Simulation summary

Within r²SCAN, cleavage through a sheet of Ag on Cu sites in the (111) plane of copper (Cu) [Fm-3m, No. 225] (6.03 Ag atoms/nm² (1 per 3 primitive surface cells), charge-neutral supercell, cleaved between atomic layers 2.06 Å apart) is found to have an unrelaxed E_sep (opening δ = 0.25 Å) of 0.246 J/m², an unrelaxed E_sep (opening δ = 0.45 Å) of 0.607 J/m², an unrelaxed E_sep (opening δ = 0.65 Å) of 0.983 J/m², an unrelaxed E_sep (opening δ = 0.9 Å) of 1.402 J/m², an unrelaxed E_sep (opening δ = 1.4 Å) of 2.009 J/m² and an unrelaxed E_sep (opening δ = 2.2 Å) of 2.495 J/m². Within r2SCAN+rVV10, the etch step (*O)2SiF2 + HF(g) → (*O)SiF3 + *OH (HF breaking the Si-O back bond, with a neighbouring group of the surface as the proton's relay; once the site has reacted with 1 HF) on (10-10) face of α-quartz SiO2 carrying 7.6 vicinal silanol groups per nm² (simulation cell of 1.31 nm²) (remark: charges from the smooth valence density) is found to have an AIM atomic charge of the reacting Si at the TS geometry of 3.29 e and an AIM atomic charge of the reacting F at the TS geometry of -0.84 e.